DFT results

According to mBJ, In6GaSb7 (R3) has a calculated smallest direct gap of 0.336 eV.
At the PBEsol level, Mn2Nb2Cr3Ru (Pmmm) (remark: doubtful) shows a longitudinal speed of sound in a polycrystal of 6.134 km/s, a transverse speed of sound in a polycrystal of 3.417 km/s and an elastic Debye temperature of 478.5 K.
According to r2SCAN+D3(BJ), C8H6N2O2S4 (P-1) has a mean electron mass of 1.00 m_e.
At the r2SCAN+rVV10 level, HfTaSnTe6 (P3m1) shows a density of states within about 0.2 eV of the Fermi level of 0.425 states/eV per atom.